Simulation summary

At the HSE level, Zr-site Cr (CrZr) in monoclinic ZrO₂ (total spin moment of 2 μB in the 0 charge state and 3 μB in the -1 charge state) (remark: the host also self-traps holes; such energies were too low in their lab check) shows a vertical emission energy if radiative (hole capture at charge -1) of 0.45 eV and a vertical photoionization energy (hole release from charge 0) of 2.87 eV.

According to DD-r2SCAN, O-site P (PO) in m-HfO₂ (O site, CN = 3 (Hf), d_avg = 2.08 Å, M = 0 μB (q = +5), 1 μB (q = +4), metastable at q = +4) (remark: it has rearranged away from the named sites; one charge is never the lowest (negative U); the host also self-traps holes; such values missed their lab check) has a vertical emission energy if radiative (hole capture at charge +4) of 0.85 eV and a vertical photoionization energy (hole release from charge +5) of 4.89 eV.

According to HSE, an O-site vacancy (VO) in bixbyite In₂O₃ (total spin moment of 0 μB in the +2 charge state and 1 μB in the +1 charge state) (remark: the host also self-traps holes; such energies were too low in their lab check) has a vertical emission energy if radiative (hole capture at charge +1) of 2.01 eV.

According to HISS, a N–vacancy defect pair (NO–VO) in monoclinic ZnGaInO₄ in P2/m, #10 (cation-ordered, O sites with 2 Ga + 2 Zn (mean 2.03 Å) and 3 In + 1 Zn (mean 2.12 Å) neighbours, moment 1 μB in charge state +2 and 0 μB in charge state +1, metastable configuration at charge +1) (remark: the pair isn't bound at some charges; such values missed their lab check) has a vertical emission energy if radiative (electron capture at charge +2) of 0.70 eV, a vertical photoionization energy (electron release from charge +1) of 3.15 eV, a vertical emission energy if radiative (hole capture at charge +1) of 0.90 eV and a vertical photoionization energy (hole release from charge +2) of 3.34 eV.

According to HISS, substitutional Nb (NbSi) in diamond cubic Si in Fd3̄m, #227 (total spin moment of 0 μB in the +1 charge state and 1 μB in the 0 charge state) (remark: such values missed their lab check) has a vertical emission energy if radiative (electron capture at charge +1) of 0.59 eV, a vertical photoionization energy (electron release from charge 0) of 1.28 eV, a vertical emission energy if radiative (hole capture at charge 0) of 0.14 eV and a vertical photoionization energy (hole release from charge +1) of 0.83 eV.

At the r²SCAN level, P on N's site in beta-Si3N4 in P63/m (on the N site with 3 Si neighbours at a mean 1.74 Å, net spin 1 μB at charge +1 and 0 μB at charge 0, in a metastable form at charge +1) (remark: one charge is never the lowest (negative U); such energies were too low in their lab check) shows a vertical emission energy if radiative (electron capture at charge +1) of 3.65 eV and a vertical photoionization energy (hole release from charge +1) of 1.33 eV.

At the DD-r2SCAN level, Si-site P (PSi) in hafnon (HfSiO₄) (total spin moment of 1 μB in the 0 charge state and 0 μB in the -1 charge state) (remark: one charge is never the lowest (negative U); it has rearranged away from the named sites; such values missed their lab check) shows a vertical emission energy if radiative (electron capture at charge 0) of 0.40 eV, a vertical photoionization energy (electron release from charge -1) of 6.09 eV, a vertical emission energy if radiative (hole capture at charge -1) of 2.50 eV and a vertical photoionization energy (hole release from charge 0) of 8.19 eV.

According to HISS, a C–H defect pair (C_{O}–Hᵢ) in low quartz (SiO₂) (total spin moment of 0 μB in the +1 charge state and 1 μB in the 0 charge state) (remark: such values missed their lab check) has a vertical emission energy if radiative (electron capture at charge +1) of 5.56 eV, a vertical photoionization energy (electron release from charge 0) of 7.94 eV, a vertical emission energy if radiative (hole capture at charge 0) of 1.04 eV and a vertical photoionization energy (hole release from charge +1) of 3.41 eV.

According to HISS, La-site Y (YLa) in hexagonal La₂O₃ (total spin moment of 1 μB in the +1 charge state and 0 μB in the 0 charge state) (remark: such values missed their lab check) has a vertical emission energy if radiative (electron capture at charge +1) of 3.78 eV.

According to r²SCAN, Al-site Fe (FeAl) in corundum (Al₂O₃) (overall spin moment 4 μB when the defect charge is +1, 5 μB when it is 0, metastable arrangement when it is +1) (remark: such energies were too low in their lab check) has a vertical emission energy if radiative (electron capture at charge +1) of 4.99 eV and a vertical photoionization energy (hole release from charge +1) of 2.16 eV.

At the DD-r2SCAN level, Re on Ga's site in wurtzite GaN in P63mc (net spin 1 μB at charge +1 and 0 μB at charge 0) (remark: such values missed their lab check) shows a vertical emission energy if radiative (electron capture at charge +1) of 0.06 eV, a vertical photoionization energy (electron release from charge 0) of 1.10 eV, a vertical emission energy if radiative (hole capture at charge 0) of 2.59 eV and a vertical photoionization energy (hole release from charge +1) of 3.63 eV.

At the HISS level, Ir in an interstitial position (Irᵢ) in zinc-blende GaAs (total spin moment of 1 μB in the +2 charge state and 2 μB in the +1 charge state) (remark: the spin is unsure; such values missed their lab check) shows a vertical emission energy if radiative (electron capture at charge +2) of 1.42 eV, a vertical photoionization energy (electron release from charge +1) of 1.69 eV and a vertical photoionization energy (hole release from charge +2) of 0.30 eV.

According to HISS, a Ga-site vacancy (VGa) in monoclinic Ga₂O₃ (Ga site, CN = 4 (O), d_avg = 1.84 Å, M = 1 μB (q = -2), 0 μB (q = -3), metastable at q = -2) (remark: one charge is never the lowest (negative U); such values missed their lab check) has a vertical emission energy if radiative (electron capture at charge -2) of 1.37 eV and a vertical photoionization energy (electron release from charge -3) of 4.33 eV.

According to HSE, a vacancy of N in wurtzite AlN in P63mc (net spin 0 μB at charge +1 and 1 μB at charge 0) (remark: such energies were too low in their lab check) has a vertical emission energy if radiative (electron capture at charge +1) of 0.45 eV, a vertical photoionization energy (electron release from charge 0) of 2.31 eV, a vertical emission energy if radiative (hole capture at charge 0) of 3.28 eV and a vertical photoionization energy (hole release from charge +1) of 5.15 eV.

At the HSE level, a Sb–vacancy defect pair (SbSi–VGe) in zinc-blende Si₀.₅Ge₀.₅ (ordered-alloy cell, N↑ − N↓ equivalent to 0 μB with defect charge -1 and 1 μB with defect charge -2) (remark: it has rearranged away from the named sites; the same atoms are lower as another defect; such energies were too low in their lab check) shows a vertical emission energy if radiative (electron capture at charge -1) of 0.23 eV and a vertical photoionization energy (hole release from charge -1) of 0.87 eV.

According to HISS, C-site Be (BeC) in 4H-SiC in P6₃mc, #186 (k configuration on the C sublattice, M(q = -1) = 1 μ_B, M(q = -2) = 0 μ_B) (remark: the same atoms are lower as another defect; such values missed their lab check) has a vertical emission energy if radiative (electron capture at charge -1) of 0.66 eV, a vertical photoionization energy (electron release from charge -2) of 1.57 eV, a vertical emission energy if radiative (hole capture at charge -2) of 2.11 eV and a vertical photoionization energy (hole release from charge -1) of 3.03 eV.

According to DD-r2SCAN, As on In's site in CuAu-I ordered InGaAs2 in P-4m2 (net spin 0 μB at charge +2 and 1 μB at charge +1) (remark: such values missed their lab check) has a vertical emission energy if radiative (electron capture at charge +2) of 0.15 eV, a vertical photoionization energy (electron release from charge +1) of 0.49 eV, a vertical emission energy if radiative (hole capture at charge +1) of 0.16 eV and a vertical photoionization energy (hole release from charge +2) of 0.50 eV.

At the HSE level, Hf-site Pt (PtHf) in monoclinic ordered Hf₀.₅Zr₀.₅O₂ in Pc, #7 (total spin moment of 1 μB in the +1 charge state and 0 μB in the 0 charge state) (remark: such energies were too low in their lab check) shows a vertical emission energy if radiative (electron capture at charge +1) of 3.55 eV and a vertical photoionization energy (electron release from charge 0) of 5.51 eV.

According to HSE, substitutional Hg (HgC) in cubic C in Fd3̄m, #227 (total spin moment of 1 μB in the -1 charge state and 0 μB in the -2 charge state) (remark: such energies were too low in their lab check) has a vertical emission energy if radiative (electron capture at charge -1) of 1.42 eV, a vertical photoionization energy (electron release from charge -2) of 1.65 eV, a vertical emission energy if radiative (hole capture at charge -2) of 3.64 eV and a vertical photoionization energy (hole release from charge -1) of 3.87 eV.

At the DD-r2SCAN level, O-site P (PO) in rock-salt MgO (total spin moment of 0 μB in the +5 charge state and 1 μB in the +4 charge state) (remark: it has rearranged away from the named sites; one charge is never the lowest (negative U); an unsure charge correction; such values missed their lab check) shows a vertical emission energy if radiative (electron capture at charge +5) of 3.23 eV and a vertical photoionization energy (hole release from charge +5) of 5.40 eV.